First-principles data

We ran PET-MAD-S 1.6 (machine-learned potential) on NiPtPd8Bi2 (space group C2/m) (at 1.5 GPa) (remark: without LO-TO splitting) and found that its highest-frequency Γ mode without LO–TO splitting is 191 cm^-1.

We ran GGA-PBEsol on trigonal intermetallic V2MoCo9 (space group P-3m1) and found that its bulk modulus is 284 GPa.

When NaLiGa2Te4 (space group I-4) is calculated with PET-OMAD-S+D3(BJ) (machine-learned potential), the E_f is -0.48 eV/atom.

We ran mTASK on MgCd3Hg2Te6 (space group P3m1) and found that its computed band gap E_g is 0.84 eV.

When KNa5H4F2 (space group Cm) is calculated with DFT-LDA, the mixing enthalpy with respect to P-3m1 K3H2F and P-3m1 Na3H2F is 20.48 meV atom⁻¹.

We ran rSCAN on cubic perovskite SrFeO3 (space group Pm-3m) and found that its average volume per atom is 11.2 Å3/atom.

We ran LAK on orthorhombic Na2MgCl4 (sodium magnesium chloride) (space group Cmmm) and found that its average volume per atom is 23.3 Å3/atom.

We ran LDA+SOC on trigonal Zr3S5Te (space group P3m1) (+3% uniaxial strain parallel to [11-20]) and found that its density of states within about 0.2 eV of the Fermi energy is 0.203 states/eV per atom.

When Ga2In2As3Sb (space group Fmm2) is calculated with r²SCAN (remark: doubtful: the gap is so narrow that the bands may be crossed or inverted), the computed band gap E_g is 0.10 eV.

We ran GGA-PBEsol on LaCuGaAl2 (space group Imm2) (on the lattice of LaPdGaAl2) and found that its electron-phonon coupling constant λ is 0.270 and its electron mean free path at 300 K is 12.48 nm.

When Rb4AuBr3 (space group Cmmm) is calculated with r2SCAN+D4, the average ε_∞ is 2.690 and the long-wavelength index of refraction (isotropic average) is 1.640.

We ran DFT-LDA on WRu (space group Pm-3m) (remark: doubtful) and found that its average volume per atom is 14.5 Å3/atom.

When orthorhombic intermetallic V5Ru (space group Cmmm) (-1.5% isotropic strain within the (100) plane) is calculated with GGA-PBEsol, the average volume per atom is 12.7 Å3/atom.

We ran HSE on SnSi2Ge3 (space group P3m1) (-1.5% biaxial strain in the (0001) plane) (remark: doubtful) and found that its computed band gap E_g is 0.27 eV.

When monoclinic In2Ag2TeSe3 (space group C2) is calculated with GGA-PBEsol, the frequency of the lowest Γ-point optical mode (negative values denote imaginary frequencies) is 26.63 cm^-1.

When hexagonal intermetallic Cu3Ag3Al2 (space group P-62m) is calculated with r²SCAN, the ρ(300 K) is 8.4 micro-ohm cm.

We ran GGA-PBEsol on Zr2Ti3WC6 (space group P4/mmm) (remark: without LO-TO splitting) and found that its highest-frequency Γ mode without LO–TO splitting is 695 cm^-1.

When cubic intermetallic Nb3Rh (space group Fm-3m) is calculated with GGA-PBEsol, the E_f is -0.23 eV/atom.

We ran WC on monoclinic Au2RbCsBr2F4 (space group Cm) (remark: doubtful: it relaxed to a cell whose proportions differ from the given one's by over 8%) and found that its electron effective mass m* is 7.22 mₑ.

When AuSnSb (space group P3m1) (at 1.5 GPa) is calculated with GGA-PBEsol, the average volume per atom is 23.9 Å3/atom.

We ran rVV10 on PtSSe (space group C2/m) (+2.4% biaxial strain in the (100) plane, other dimensions held) and found that its energy difference ΔE with respect to the unstrained lattice is 14.16 meV atom⁻¹ and its average in-plane normal stress (+ tensile, − compressive) is 4.097 GPa.

When hexagonal close-packed argon (at 8 GPa) is calculated with r2SCAN+D3(BJ), the average volume per atom is 23.0 Å3/atom.

When tetragonal KLaHf2O6 (potassium lanthanum hafnium oxide) (space group P4/mmm) is calculated with HSE, the average volume per atom is 13.7 Å3/atom.

When monoclinic Cd2PbSeTe2 (space group Cm) (ε = +1.5% along [010], all other strain components zero) is calculated with r²SCAN, the low-frequency dielectric constant is 11.6.

When Nb2IrPt5 (space group I4/mmm) (-3% uniaxial strain along [100]) is calculated with r²SCAN, the cell parameter along the c axis is 8.126 Å, the D_calc is 18.30 g/cm3, the ⟨d_NN⟩ is 2.700 Å, the smallest first-neighbour distance of iridium is 2.700 Å, the longest Ir bond length in the first coordination shell is 2.812 Å and the mean transverse normal strain is 0.936 %.

When Ba2Y2O5 (space group C2/m) (-4.5% uniaxial strain along [100]) is calculated with r²SCAN, the low-frequency dielectric constant is 16.2.

We ran GGA-PBEsol on hexagonal intermetallic PtZn2Al (space group P63/mmc) and found that its E_f is -0.52 eV/atom.

When tetragonal RbKMgH4 (rubidium potassium magnesium hydride) (space group I4mm) is calculated with r2SCAN+D3(BJ), the average volume per atom is 16.0 Å3/atom.

When orthorhombic Li2Na2Cs4Te3Se (space group Fmm2) is calculated with r²SCAN, the harmonic mean of the directional hole effective masses is 0.935 mₑ, the highest zone-center phonon frequency of the computed cell is 259.2 cm^-1 and the mixing enthalpy with respect to P-4m2 Cs2NaLiTe2 and P-4m2 Cs2NaLiSe2 is 7.920 meV atom⁻¹.

When HfPt3S8 (space group P-3m1) (-3% biaxial strain in the (0001) plane) is calculated with optB88-vdW, the average volume per atom is 19.6 Å3/atom.

We ran r²SCAN on rhombohedral ZnGa2GeO6 (space group R3) (remark: without LO-TO splitting) and found that its highest-frequency Γ mode without LO–TO splitting is 703 cm^-1.

We ran LC-ωPBE on cubic Ba2LaFeO6 (barium lanthanum iron oxide) (space group Fm-3m) (keeping the Ba2ScFeO6 lattice) and found that its computed band gap E_g is 7.28 eV.